DFT results

an In vacancy with added 3 H near the interface of amorphous HfO2 on amorphous In2O3, 3.0 Å into the amorphous In2O3 from interface 1
functional: TASK
remark: one site in one model; the glass itself may hold the carrier; includes a wider rearrangement of the stack; an unsure charge correction; the same calculation in HSE06 missed its lab check
ε(+6/+2) − E_VBM, a-In2O3: 0.41 eV